Simulation summary

Formula & Symmetry & Case & Theory & Remark & Result \\
\hline
Sn$_3$Ge$_4$ & R$\bar{3}$m, rhombohedral & - & r2SCAN+D3(BJ)-ATM & - & D(E) averaged from about 0.4 eV below to about 0.4 eV above E$_F$ 0.042 states/eV per atom \\
MgCu8In3 & P3m1 & - & vdW-DF-cx & - & D(E) averaged from about 0.4 eV below to about 0.4 eV above E$_F$ 0.269 states/eV per atom \\
Ag$_2$Ba$_3$ & R$\bar{3}$, rhombohedral & La$_{Ba}$ (14-fold site), 1 in 18 & r²SCAN & - & D(E) averaged from about 0.4 eV below to about 0.4 eV above E$_F$ 1.006 states/eV per atom \\
Sr3TiFe2O9 & P-3m1 & - & GGA-PBEsol & - & D(E) averaged from about 0.4 eV below to about 0.4 eV above E$_F$ 0.279 states/eV per atom; spin polarization P close to the Fermi level -17.56 %; maximum local spin moment 2.436 Bohr magnetons \\
AgCu3In & P-1 & - & GGA-PBEsol & - & D(E) averaged from about 0.4 eV below to about 0.4 eV above E$_F$ 0.300 states/eV per atom \\
Ni$_9$Nb$_2$Ti$_4$ & Cm, monoclinic & - & r²SCAN & - & D(E) averaged from about 0.4 eV below to about 0.4 eV above E$_F$ 0.863 states/eV per atom; formation energy referenced to the C2/m phases of Ti$_2$Ni$_3$ and Nb$_2$Ni$_3$ 3.827 meV atom⁻¹ \\
ZnPdYGe$_2$ & I$\bar{4}$m2, tetragonal & V$_{Zn}^{0}$, 25-atom cell & HSE & - & D(E) averaged from about 0.4 eV below to about 0.4 eV above E$_F$ 0.223 states/eV per atom \\
WNb$_2$Hf$_2$C$_5$ & R3m, rhombohedral & O$_{i}^{0}$, 40-atom cell & v2-sregTM & - & D(E) averaged from about 0.4 eV below to about 0.4 eV above E$_F$ 0.282 states/eV per atom \\
CuNi$_6$Pt & P4/mmm, tetragonal & - & GGA-PBEsol & - & D(E) averaged from about 0.4 eV below to about 0.4 eV above E$_F$ 1.450 states/eV per atom; spin polarization P close to the Fermi level -47.69 %; maximum local spin moment 0.578 Bohr magnetons \\
Al$_3$Pt$_4$ScLa$_2$ & P$\bar{4}$m2, tetragonal & - & GGA-PBEsol & - & D(E) averaged from about 0.4 eV below to about 0.4 eV above E$_F$ 0.741 states/eV per atom \\
NiNbSi & Imma, orthorhombic & V$_{Nb}^{0}$, 36-atom cell & BEEF-vdW & - & D(E) averaged from about 0.4 eV below to about 0.4 eV above E$_F$ 0.675 states/eV per atom \\
AuRh$_3$Y$_4$ & P4/mmm, tetragonal & Au$_{Rh}^{0}$ (site 1 of 2), 32-atom cell & GGA-PBEsol & - & D(E) averaged from about 0.4 eV below to about 0.4 eV above E$_F$ 0.567 states/eV per atom \\
Sn4SbP2 & R-3m & Al substituting for Sn (6-fold site), 1 in 16 & r²SCAN & - & D(E) averaged from about 0.4 eV below to about 0.4 eV above E$_F$ 0.340 states/eV per atom \\
Ba2CaPt7Al2 & R-3m & - & TM & - & D(E) averaged from about 0.4 eV below to about 0.4 eV above E$_F$ 0.380 states/eV per atom \\
AuSbTe$_2$ & Cmmm, orthorhombic & Te$_{Sb}^{0}$, 32-atom cell & r²SCAN & - & D(E) averaged from about 0.4 eV below to about 0.4 eV above E$_F$ 0.459 states/eV per atom \\
NiRh$_9$Mn$_2$ & P4/mmm, tetragonal & Co$_{Ni}$, 1 in 4 & r²SCAN & doubtful & D(E) averaged from about 0.4 eV below to about 0.4 eV above E$_F$ 1.222 states/eV per atom; spin polarization P close to the Fermi level 34.32 %; net magnetic moment of the simulation cell (spin only) 23.07 Bohr magnetons; maximum local spin moment 3.823 Bohr magnetons \\
Cu$_3$PtAg$_4$ & C2/m, monoclinic & - & GGA-PBEsol & - & D(E) averaged from about 0.4 eV below to about 0.4 eV above E$_F$ 0.282 states/eV per atom; formation energy referenced to the R$\bar{3}$m phases of Pt$_5$Cu$_3$ and Ag$_5$Cu$_3$ 3.179 meV atom⁻¹ \\
Sc$_4$ZnC$_2$Bi & P$\bar{6}$m2, hexagonal & Hf$_{Sc}$ (site 2 of 2), 1 in 16 & r²SCAN & - & D(E) averaged from about 0.4 eV below to about 0.4 eV above E$_F$ 0.531 states/eV per atom \\
Ni$_4$TiMg & F$\bar{4}$3m, cubic & - & HSE & - & D(E) averaged from about 0.4 eV below to about 0.4 eV above E$_F$ 0.522 states/eV per atom \\
ZrSc$_6$S$_8$ & Fm$\bar{3}$m, cubic & V$_{Sc}^{0}$, 30-atom cell & LDA & - & D(E) averaged from about 0.4 eV below to about 0.4 eV above E$_F$ 0.458 states/eV per atom \\
Sn$_2$VTiS$_8$ & C2/m, monoclinic & - & GGA-PBEsol & - & D(E) averaged from about 0.4 eV below to about 0.4 eV above E$_F$ 0.404 states/eV per atom; spin polarization P close to the Fermi level 38.36 %; maximum local spin moment 0.838 Bohr magnetons \\
hexagonal Mn$_3$Ge & P6$_3$/mmc, hexagonal & Na$_{Mn}$, 1 in 18 & r²SCAN & - & D(E) averaged from about 0.4 eV below to about 0.4 eV above E$_F$ 0.700 states/eV per atom; spin polarization P close to the Fermi level -39.69 %; net magnetic moment of the simulation cell (spin only) 62.43 Bohr magnetons; maximum local spin moment 3.870 Bohr magnetons \\
AuCu5Ga2 & I4/mmm & neutral Au-on-Ga antisite, 32-atom cell & r2SCAN+SOC & - & D(E) averaged from about 0.4 eV below to about 0.4 eV above E$_F$ 0.292 states/eV per atom \\
ordered Zr$_3$In$_{0.5}$Al$_{0.5}$ & Pm$\bar{3}$, cubic & Al$_{In}^{0}$, 32-atom cell & HSE & - & D(E) averaged from about 0.4 eV below to about 0.4 eV above E$_F$ 0.904 states/eV per atom \\